Computed values

## Mn3Ta2S8 [Pbam], (110) face, terminated by Mn over S, S and Ta
DFT-r2SCAN results
local magnetic moment of the topmost Mn atoms: 3.26 μB

## β-Ga2O3 [C2/m], Be on Ga's site next to Ca on Ga's site
DFT-r2SCAN results
minimum energy found with respect to the nearest pair for charge -2 and defect–defect distance 4.47 Å: 0.05 eV

## Ba3Sn2 [P43212], (102) surface, ending in Ba over Ba and 2 Ba
DFT-r2SCAN results
E_surf: 0.5 J/m2

## PtP2O6 [Pmna], missing O atom, on the 8i (0.11, 0.26, 0.83) site
r2SCAN with HSE06 band edges results
remark: further charges may be stable
ZPL position for hole capture by a center of charge -1: 3.15 eV
relaxation energy E_rel (hole capture, initial charge -1): 1.36 eV
avg. phonon energy (h⁺ capture at q = -1): 67 meV
lower limit of the Huang-Rhys parameter for hole capture at q = -1: 20.4
classical barrier ΔEb for non-radiative hole capture in the -1 charge state: 0.59 eV
luminescence peak if a centre of charge -1 captures a hole radiatively: 1.79 eV

## GdNbO4 [I41/a], (001) surface, ending in 2 O over GdNb, from the bulk band edges
DFT-HSE06 results
ionization potential: 8.4 eV

## RhGeTe3 [R-3], Br at the Te position
r2SCAN+rVV10 with HSE06 band edges results
(+/−) defect level above the top of the valence band: 0.40 eV
(+/−) defect level below the bottom of the conduction band: 0.19 eV

## SnGeS2 [Pm]
DFT-HSE06 results
calculated monolayer energy gap: 2.34 eV

## Cu5O2(AsO4)2 [P-1], (110) surface, ending in CuO over O
DFT-r2SCAN results
half the trace of the surface stress tensor (tensile positive): 0.0 N/m

## hafnium oxide [Pca2_1], Sc at the Hf position next to Si at the Hf position
DFT-r2SCAN results
remark: the host may rearrange around Sc_Hf–Si_Hf(+2); the host may rearrange around Sc_Hf(+1)
binding energy (Sc_Hf^{•} + Si_Hf^{•} ⇌ (Sc_Hf-Si_Hf)^{••}, positive = bound): 0.17 eV

## BiCuF6 [R-3], (01-12) face, terminated by F over 2 F, from the bulk band edges
DFT-HSE06 results
electron affinity: 6.9 eV

## LaGeBO5 [P31], Ge on B's site
DFT-HSE06 results
(+/−) defect level above the top of the valence band: 3.90 eV
(+/−) defect level below the bottom of the conduction band: 2.19 eV

## Sc2Ge1.5Si0.5O7 [C2/m], random alloy
DFT-HSE06 results
energy gap to the conduction band edge at the Γ point: 6.51 eV

## skutterudite Co2Ge3Te3 [R-3], N at the Te position, Wyckoff position 18f (0.05, 0.6, 0.6), at the chemical potential limit most favorable to the defect
r2SCAN with HSE06 band edges results
remark: further charges may be stable
defect formation energy at the valence band maximum (q = +3): 3.79 eV
defect formation energy at the valence band maximum (q = +2): 3.92 eV
defect formation energy at the valence band maximum (q = +1): 4.11 eV
defect formation energy at the valence band maximum (q = 0): 4.17 eV
defect formation energy at the valence band maximum (q = -1): 4.81 eV

## BaSr2O3 [P-3m1], (10-10) face, terminated by O (out of SrO) over Sr (out of SrO) and BaO, from the bulk band edges
DFT-r2SCAN results
electron affinity: 1.6 eV

## post-perovskite magnesium metagermanate, Mg on the Ge site
r2SCAN with HSE06 band edges results
remark: further charges may be stable
(−/2−) defect level above the top of the valence band: 1.84 eV
(−/2−) defect level below the bottom of the conduction band: 2.89 eV

## L12 lanthanum tristannide [Pm-3m], (110) face, terminated by half a layer of Sn over LaSn
DFT-r2SCAN results
shift of the outer Sn atoms toward the vacuum, relative to the slab midplane: -0.21 angstrom